Simulation summary

According to HSE06 + SOC, an AlxGa1−xN (x = 0.4375)/InxAl1−xN (x = 0.125) heterostructure, (0001) orientation, at the in-plane lattice constant of GaN has an Ec(second layer) - Ec(first layer) of 0.136 eV, a calculated band gap of the first layer of 4.003 eV and a calculated band gap of the second layer of 4.338 eV.
At the HSE06 + SOC level, In0.1875Al0.8125N/Al0.125Ga0.875N on GaN(0001) shows an Ec(second layer) - Ec(first layer) of -0.171 eV, a calculated band gap of the first layer of 3.668 eV and a calculated band gap of the second layer of 3.466 eV.
According to a dielectric-dependent hybrid + SOC, a Ca0.5Pb0.5Zr0.75Ti0.25O3/BaxPb1−xSnO3 (x = 0.5) heterostructure, (001) orientation, at the in-plane lattice constant of PbHf0.75Sn0.25O3 (remark: this method failed a lab check: barrier for electrons) has an Ec(second layer) - Ec(first layer) of -1.287 eV.
According to HSE06 + SOC, In0.0625Ga0.9375P/In0.0625Al0.3125Ga0.625P on GaP(001) has an Ec(second layer) - Ec(first layer) of -0.175 eV, an Ev(first layer) - Ev(second layer) of 0.181 eV, a calculated band gap of the first layer of 2.161 eV and a calculated band gap of the second layer of 2.166 eV.
At the HSE06 + SOC level, an In0.1875Ga0.8125As0.625P0.125Sb0.25/MgSe heterostructure, (110) orientation, at the in-plane lattice constant of InP (remark: this method failed a lab check: barrier for electrons) shows an Ec(second layer) - Ec(first layer) of 0.786 eV.
At the HSE06 + SOC level, an InSb/InxAl1−xSb (x = 0.6875) heterostructure, (001) orientation, at the in-plane lattice constant of InSb shows an Ec(second layer) - Ec(first layer) of 0.316 eV, an Ev(first layer) - Ev(second layer) of 0.055 eV, a calculated band gap of the first layer of 0.077 eV and a calculated band gap of the second layer of 0.448 eV.
At the a dielectric-dependent hybrid + SOC level, a β-(AlxGa1−x)2O3 (x = 0.625)/β-(InxGa1−x)2O3 (x = 0.125) heterostructure, (010) orientation, at the in-plane lattice constant of β-Ga2O3 shows an Ec(second layer) - Ec(first layer) of -1.489 eV, a calculated band gap of the first layer of 6.367 eV and a calculated band gap of the second layer of 4.846 eV.
According to HSE06 + SOC, In0.5625Ga0.4375P/InP on In0.25Ga0.75As(001) has an Ec(second layer) - Ec(first layer) of -0.216 eV, an Ev(first layer) - Ev(second layer) of -0.032 eV, a calculated band gap of the first layer of 1.661 eV and a calculated band gap of the second layer of 1.413 eV.
At the HSE06 + SOC level, an InAs1−xSbx (x = 0.0625)/AlSb heterostructure, (110) orientation, at the in-plane lattice constant of InAs shows an Ec(second layer) - Ec(first layer) of 1.314 eV, an Ev(first layer) - Ev(second layer) of -0.172 eV, a calculated band gap of the first layer of 0.221 eV and a calculated band gap of the second layer of 1.362 eV.
According to HSE06 + SOC, an In0.125Al0.0625Ga0.8125As/InxGa1−xP (x = 0.625) heterostructure, (001) orientation, at the in-plane lattice constant of GaAs has an Ec(second layer) - Ec(first layer) of 0.118 eV, an Ev(first layer) - Ev(second layer) of 0.440 eV, a calculated band gap of the first layer of 1.188 eV and a calculated band gap of the second layer of 1.745 eV.
At the HSE06 + SOC level, a Zn0.5625Cd0.4375S0.25Te0.75/Hg0.4375Cd0.5625S0.6875Te0.3125 heterostructure, (001) orientation, at the in-plane lattice constant of ZnTe shows an Ec(second layer) - Ec(first layer) of -0.910 eV, an Ev(first layer) - Ev(second layer) of 0.161 eV, a calculated band gap of the first layer of 1.414 eV and a calculated band gap of the second layer of 0.664 eV.
According to HSE06 + SOC, GaAs0.5P0.5/GaAs0.9375Sb0.0625 on GaAs0.8125Sb0.1875(001) has an Ec(second layer) - Ec(first layer) of -0.340 eV, an Ev(first layer) - Ev(second layer) of -0.163 eV, a calculated band gap of the first layer of 1.478 eV and a calculated band gap of the second layer of 0.976 eV.